Simulation summary

crystal; symmetry; system; functional; remark; result
Nb2RhS6; C2/m; sheet, 2 layers; rMS-RPBEl; doubtful; E_vac − EF 5.85 eV
Cu2ZnSnS4; I-4; Co substituting for Sn, 1 in 5; r2SCAN+rVV10; -; "net spin magnetisation per cell 1.066 μ_B; maximum local spin moment 2.044 μ_B"
intermetallic ScCu₄In; F-43m, no. 216; -; optPBE-vdW; doubtful; mean density of states in a window of roughly ±0.4 eV centred on EF 0.243 states/eV per atom
WPd2; Immm; neutral W vacancy, 27-atom cell, Pd-rich; GGA-PBEsol; -; formation energy E_f 1.78 eV
Ag₁₄SnGe (silver tin germanide); Amm2, no. 38; V_Ag[0] defect (site 3 of 7), 32-atom cell, μi = μi(pure element); PET-MAD-S 1.6 (machine-learned potential); -; formation energy E_f 0.79 eV
intermetallic Sc₄MoAl₃; I4/mmm, no. 139; V_Sc[0] defect, 32-site supercell; DFT-LDA; -; mean density of states in a window of roughly ±0.4 eV centred on EF 0.789 states/eV per atom
CaInClBr₂; Cmcm, no. 63; -; GGA-PBEsol; -; "hole effective mass (harmonic mean over directions) 1.174 m_0; G_Hill 10.21 GPa; modulus of elasticity (Hill average) 26.67 GPa; Voigt-Reuss-Hill Poisson ratio ν_VRH 0.306; longitudinal sound velocity vl (polycrystalline) 3.060 km s⁻¹"
MnTi3C2As2; P3m1; neutral Ti vacancy (site 2 of 3), 32-atom cell; r²SCAN; -; "mean density of states in a window of roughly ±0.4 eV centred on EF 0.431 states/eV per atom; spin polarization near EF -13.44 %; net spin magnetisation per cell 8.727 μ_B; maximum local spin moment 2.483 μ_B"
In₂TeSe; P-6m2, no. 187; Zn_In defect (next to 1 In and 3 Te), 1 out of 16; N12; doubtful; "net spin magnetisation per cell 0.450 μ_B; maximum local spin moment 0.020 μ_B"
LaSF; P-6m2, no. 187; Cl_F defect, 1 out of 18; r²SCAN; -; energy of substitution 4.02 eV
In5AsSb4; R-3m; (11-20) surface, 6.3 Å film; PET-OMAD-S (machine-learned potential); -; surface formation energy 0.47 J m⁻²
pyrochlore Lu2Ti2O7; Fd-3m; Ga substituting for Ti, 1 in 8; r²SCAN; -; "net spin magnetisation per cell 0.977 μ_B; maximum local spin moment 0.071 μ_B"